Simulation summary

Cd2S2TeZn [Cm, no. 8]; r2SCAN0; calculated max. energy gap near E_F: 2.443 eV; calculated E_LUMO − E_HOMO: 2.443 eV
Cu4Si3Sr2Zn [C222, no. 21], As substitutional on Si (4-fold site), 1 of 9 replaced; BLYP; average DOS within approximately ±0.4 eV of the Fermi level: 0.409 states/eV per atom
Hf2Sb(001) slab [I4/mmm, no. 139], t_film = 9.4 Å; HLE17; average DOS within approximately ±0.2 eV of the Fermi level: 1.414 states/eV per atom
double perovskite La2LiNbO6(010) slab, t_film = 8.6 Å; SevenNet-l3i5+D3(BJ) (machine-learned potential); E_surf: 1.2 J m⁻²
MgLa2Zn4In3 [C222], Au substituting for In (4-fold site), 1 in 9; r2SCAN; ΔE_sub: 0.1 eV
CsCl-type AlDy(110) slab, t_film = 5.0 Å; PBEsol; magnetization M: 2.5 Bohr magnetons per atom
Cd3STe2 [Imm2, no. 44]; HSE06; calculated direct band gap: 1.365 eV
CuAl2Se4 [I-42m], (101) surface, 9.5 Å film; r2SCAN; work function Φ: 6.0 eV
AlCuPt [F-43m, no. 216]; PBEsol; C44: 6.25 GPa; ν_VRH: 0.477; aggregate compressional wave velocity V_P: 3.943 km/s; polycrystalline transverse sound velocity: 0.820 km/s; θ_D from elastic constants: 110.2 K
Rh3Y2Zr [P-3m1, no. 164], Sr substitutional on Y, 1 of 12 replaced; LDA (remark: doubtful: it includes the strain energy of another functional's geometry); ΔE_sub: 1.4 eV
PdV4(010) slab [Fmmm, no. 69], t_film = 4.2 Å; HSE06; average DOS within approximately ±0.2 eV of the Fermi level: 0.710 states/eV per atom
Ga2N4SnZn [I-4, no. 82], neutral interstitial O, 40-atom supercell, elemental reference states; r2SCAN; formation energy: 1.4 eV
Al2As3In(110) slab [Cmc21, no. 36], t_film = 12.3 Å; r2SCAN+SOC (remark: doubtful: it includes the strain energy of another functional's geometry); E_surf: 0.7 J m⁻²
GaInN3Y(100) slab [P21, no. 4], t_film = 10.6 Å; r2SCAN+SOC; E_vac − E_CBM: 4.2 eV
In2GaP2As [Cm]; PET-OMAD-S+D3(BJ) (machine-learned potential); G_Hill: 31.38 GPa; Young's modulus (Voigt–Reuss–Hill average): 81.80 GPa; ν_VRH: 0.303; estimated Vickers hardness (empirical correlation): 4.738 GPa; aggregate compressional wave velocity V_P: 4.670 km/s; polycrystalline transverse sound velocity: 2.481 km/s
BaO6RuV [P312, no. 149]; HSE06 (remark: not the ground state); V/N: 14 Å3/atom